Computed values

amorphous HfO2 surface with an OH density of 6.7 nm⁻², reaction O-H* + HfI4 → O-HfI3* + HI at a full inhibitor layer of (dimethylamino)trimethylsilane (bound by SiMe3(NMe2) + H* → SiC3H9* + C2H7N; 2.5 per nm²), at a gas pressure of 10 Pa, in a 1.19 nm² simulation cell
functional: transition-state theory on optB88-vdW//r²SCAN+rVV10
remark: not checked against measurements; one patch of a glass that a learned potential made; with estimated vibrations
log10 of the net rate per site in s⁻¹, ignoring competing reactions (150 °C): -7.1
log10 of the net rate per site in s⁻¹, ignoring competing reactions (250 °C): -6.1
log10 of the net rate per site in s⁻¹, ignoring competing reactions (350 °C): -5.4

amorphous SiO2 with 4.1 OH per nm², reaction O-H* + Ru(acac)2(CO)2 → O-Ru(acac)(CO)2* + Hacac (Ru(acac)2(CO)2 = bis(acetylacetonato)dicarbonylruthenium) at a full inhibitor layer of (dimethylamino)trimethylsilane (bound by SiMe3(NMe2) + H* → SiC3H9* + C2H7N; 2.8 per nm²), less one molecule per cell,, 1.45 nm² cell, gas at 10 Pa
functional: transition-state theory on ωB97M-V//r²SCAN+rVV10
remark: not checked against measurements; crowded by its periodic images; from a constrained structure, not a true saddle; one patch of a glass that a learned potential made; the slab has a lower form; the top may be a constrained point on the way into the layer; with estimated vibrations
log10 of the net rate per site in s⁻¹, ignoring competing reactions (150 °C): -6.8
log10 of the net rate per site in s⁻¹, ignoring competing reactions (250 °C): -5.2
log10 of the net rate per site in s⁻¹, ignoring competing reactions (350 °C): -4.3

clean Ru(0001) surface, (cyclopentadienyl)tris(dimethylamido)hafnium adsorbed on a full inhibitor layer of butyl(dimethylamino)dimethylsilane (bound by SiMe2(nBu)(NMe2) → SiC8H20N* + ½ H2; 1.9 per nm²), less one molecule per cell,, 1.57 nm² supercell
functional: optB88-vdW//r²SCAN+rVV10
remark: not checked against measurements
molecular adsorption energy (negative if bound): -1.74 eV

Al2O3 (amorphous, bare surface), reaction Ru(tmm)(CO)3 → Ru(tmm)(CO)2* + CO (Ru(tmm)(CO)3 = tricarbonyl(trimethylenemethane)ruthenium) at a full inhibitor layer of aniline (bound by aniline → C6H6N* + H*; 2.7 per nm²), at a gas pressure of 10 Pa, in a 1.11 nm² simulation cell
functional: transition-state theory on HSE06-D3(BJ)//r²SCAN+rVV10
remark: not checked against measurements; an unconfirmed saddle; one patch of a glass that a learned potential made; with estimated vibrations
log10 of the rate constant of the reaction from the adsorbed state in s⁻¹ (250 °C): -12.4

Mo(cht)(CO)3-dosed a-Ta2O5, 4.7 OH/nm², i.e. Mo(cht)(CO)3 → Mo(cht)(CO)2* + CO, H2 adsorbed, 1.27 nm² supercell
functional: r²SCAN+rVV10
remark: one patch of a glass that a learned potential made; the slab has a lower form
shortest distance from the molecule's H to the surface's Ta: 2.62 Å
net Bader charge of the adsorbed molecule: 0.01 e

W(110)-(2×1)-O (0.5 ML, threefold hollow sites), reaction C4H9S* → C4H8 + S* + H* at a full inhibitor layer of butanethiol (bound by BuSH → C4H9S* + ½ H2; 5.3 per nm²), 1.70 nm² supercell
functional: transition-state theory on r²SCAN+rVV10
remark: this method missed its lab check on layers' densities and losses; with estimated vibrations
log10 of the prefactor of desorption of the gaseous product in s⁻¹ (250 °C): 17.0

clean Cu(111) surface, reaction Hf(MeCp)2Me2 → Hf(MeCp)2Me* + Me* (Hf(MeCp)2Me2 = dimethylbis(methylcyclopentadienyl)hafnium) at a full inhibitor layer of aniline (bound by aniline → C6H6N* + ½ H2; 5.4 per nm²), 1.48 nm² supercell
functional: rev-vdW-DF2//r²SCAN+rVV10
remark: not checked against measurements; a surface atom is drawn up, over an unknown barrier
reaction energy (from the separated reactants to the adsorbed products): 1.92 eV

hydroxylated monoclinic ZrO2(-111), with 4.5 bridging OH per nm², HfCl4 adsorbed on a full inhibitor layer of acetylacetone (enol) (bound by Hacac + OH* → C5H7O2* + H2O; 3.0 per nm²), less one molecule per cell,, 1.33 nm² cell
functional: transition-state theory on rev-vdW-DF2//r²SCAN+rVV10
remark: not checked against measurements; the reference layer relaxed to a lower form; with estimated vibrations
log10 of the rate constant of molecular desorption in s⁻¹ (150 °C): -0.2
log10 of the rate constant of molecular desorption in s⁻¹ (250 °C): 3.5
log10 of the rate constant of molecular desorption in s⁻¹ (350 °C): 6.0

Si(100)-(2×1), with one H on each dimer atom, carrying the product of Ru(PhEt)(Et-chd) → Ru(PhEt)* + Et-chd, H2 adsorbed, 1.18 nm² cell
functional: transition-state theory on rev-vdW-DF2//r²SCAN+rVV10
remark: not checked against measurements; the precursor's own reaction is doubtful
Arrhenius activation energy of molecular desorption (250 °C): 0.00 eV
log10 of the rate constant of molecular desorption in s⁻¹ (150 °C): 12.5
log10 of the rate constant of molecular desorption in s⁻¹ (250 °C): 12.5
log10 of the rate constant of molecular desorption in s⁻¹ (350 °C): 12.5
log10 of the rate constant of molecular desorption in s⁻¹ (450 °C): 12.4

bare (100) face of TiN, Co(CO)3(NO) adsorbed, 1.16 nm² supercell
functional: r²SCAN+rVV10
remark: not checked against measurements; its electronic state is in doubt; the adsorbed molecule has a nearly broken bond
molecular adsorption energy (negative if bound): -2.66 eV

Si0.5Ge0.5(100)(2×1) at 1 ML Cl coverage (one Cl on each dimer atom), reaction Cl* + PH2(tBu) → H* + PH(tBu)Cl (PH2(tBu) = (tert-butyl)phosphine), at a gas pressure of 10 Pa, in a 1.22 nm² simulation cell
functional: transition-state theory on HSE06-D3(BJ)//r²SCAN+rVV10
remark: r2SCAN+rVV10 missed its lab check on sticking probabilities; a lower path may exist; a lower, reacted state exists; one random arrangement of the alloy; with estimated vibrations
log10 of the rate constant of the reaction from the adsorbed state in s⁻¹ (250 °C): -8.7

hydroxylated hexagonal La2O3(0001) slab with a surface OH concentration of 10.0 nm⁻², reaction O-H* + HfCp(NMe2)3 → O-Hf(NMe2)3* + CpH (HfCp(NMe2)3 = (cyclopentadienyl)tris(dimethylamido)hafnium), 1.20 nm² supercell
functional: optB88-vdW//r²SCAN+rVV10
remark: r2SCAN+rVV10 missed its lab check on barriers; a lower path may exist; other bonds change too; the slab has a lower form; the surface has many forms, and lower ones may exist
transition-state energy (relative to the separated reactants): -0.71 eV

amorphous WO3 with 4.1 OH per nm² (a model of tungsten's native oxide), carrying the product of Ru(PhEt)(Et-chd) → Ru(PhEt)* + Et-chd, reaction Ru(PhEt)* + H2 → Ru(H2)* + PhEt, 1.46 nm² supercell
functional: optB88-vdW//r²SCAN+rVV10
remark: not checked against measurements; a lower path may exist; a spin crossing wasn't calculated; its electronic state is in doubt; one patch of a glass that a learned potential made; the precursor's own reaction is doubtful; the products lie above the transition state; the saddle covers only an earlier part of the step
activation barrier (from the adsorbed state): 0.50 eV
transition-state energy (relative to the separated reactants): 0.36 eV

bare β-Mo2N(001), reaction MoCl5 → MoCl4* + Cl*, 1.44 nm² cell
functional: rev-vdW-DF2//r²SCAN+rVV10
remark: not checked against measurements; its electronic state is in doubt; r2SCAN+rVV10's magnetism here may be an artefact; the slab has a lower form
reaction energy (from the separated reactants to the adsorbed products, with the surface annealed): -6.90 eV

amorphous Si3N4 with 4.3 NH2 and 4.3 NH per nm², carrying the product of N-H* + MoO2(acac)2 → N-MoO2(acac)* + Hacac, H2 adsorbed, 2.33 nm² supercell
functional: r²SCAN+rVV10
remark: not checked against measurements; one patch of a glass that a learned potential made; the precursor's own reaction is doubtful; the reference surface relaxed to a lower form; the slab has a lower form
molecular adsorption energy (negative if bound): -0.06 eV

clean Co(0001) surface, H2 adsorbed on a full inhibitor layer of acetylacetone (enol) (bound by Hacac → C5H7O2* + ½ H2; 2.7 per nm²), 1.47 nm² supercell
functional: optB88-vdW//r²SCAN+rVV10
remark: r2SCAN+rVV10 missed its lab check on layers' densities and losses
molecular adsorption energy (negative if bound): -0.11 eV